Simulation summary

Q: What does r2SCAN-D4//rev-vdW-DF2 give for solid Zr(C6H10NO)2(NEt2)2 (C6H10NO has SMILES CN=C(C)C=C(C)[O-]) (molecular crystal, space group C2/c, 2 formula units per primitive cell) (remark: the same calculation in rev-vdW-DF2 missed its lab check on differences between like compounds)?
A: The static-lattice sublimation energy is 119.4 kJ mol⁻¹, the heat of sublimation at 298 K (approximated as static energy − 2RT) is 114.4 kJ mol⁻¹ and the van der Waals (D4) contribution to the static-lattice sublimation energy is 82.7 kJ mol⁻¹.

Q: What does PBEsol on r2SCAN geometries give for one impact of a neutral 25 eV Ar atom on bare monoclinic HfO2(-111) (incident along the normal, on a line that passes 0.80 Å from O 1.2 Å below the top and 1.59 Å from Hf 1.2 Å below the top, slab at 0 K) (remark: not checked against measurements; one trajectory, not a mean)?
A: The post-impact energy of the relaxed slab and all species leaving it, kinetic energy excluded, with respect to the original slab and the isolated projectile is 0.95 eV.

Task: estimate the ωB97M-V//r2SCAN+rVV10 result for hexafluoroacetylacetone (enol) adsorbed on hydroxylated wurtzite ZnO(10-10), with 3.0 terminal OH, 3.0 bridging OH and 3.0 H2O per nm² (coverage 0.75 per nm², reacted: split into C5HO2F6 (on Zn) and H (on O), 1 O-H bond opened) (remark: not checked against measurements; other products may be lower).
Answer: adsorption energy of the reacted state relative to the gas-phase molecule (negative if exothermic) -1.36 eV

Q: What does transition-state theory on HSE06-D3(BJ)//r2SCAN+rVV10 give for bis(acetylacetonato)dicarbonylruthenium adsorbed on a full inhibitor layer of (dimethylamino)trimethylsilane (bound by SiMe3(NMe2) + H* → SiC3H9* + C2H7N; 2.8 per nm²) on a-SiO2 (4.1 OH/nm²) (1.45 nm² of surface per supercell) (remark: not checked against measurements; one patch of a glass that a learned potential made; the slab has a lower form; with estimated vibrations)?
A: The Arrhenius E_a for molecular desorption at 250 °C is 0.78 eV, the log10 of the molecular desorption rate constant in s⁻¹ at 150 °C is 9.4, the log10 of the molecular desorption rate constant in s⁻¹ at 250 °C is 11.2 and the log10 of the molecular desorption rate constant in s⁻¹ at 350 °C is 12.4.